Simulation summary

r²SCAN+rVV10 predicts that the etch step (*O)2SiF2 + CF3(g) → (*O)SiF2(CF3) + *O• (CF3• breaking the Si-O back bond, from the Si side) on amorphous SiO2 with 4.1 F per nm² (at a site with one Si that starts bonded to F at 1.56, F at 1.58, O at 1.60 and O at 1.61 Å, whose 1.61 Å bond breaks, 1.45 nm² cell) (remark: one edge is a state of the slab's back; one patch of a glass that a learned potential made; one site of one small amorphous model; the surface is metastable, as it has a lower form) has an E$_{HOMO}$ − E$_{vac}$ of the slab before reaction of -8.84 eV and an E$_{LUMO}$ − E$_{vac}$ of the slab before reaction of -2.35 eV. r²SCAN+rVV10 predicts that the etch step (*Si)(*SiH)SiCl2 + HCl(g) → (*Si)SiCl3 + *SiH2 (HCl breaking the Si-Si chain bond; once the site has reacted with 1 HCl) on Si(110), with one H on each top Si atom (1.25 nm² cell) (remark: its k-points omit Γ, so the gap may be too wide) has an E$_{HOMO}$ − E$_{vac}$ of the slab before reaction of -5.55 eV and an E$_{LUMO}$ − E$_{vac}$ of the slab before reaction of -3.52 eV.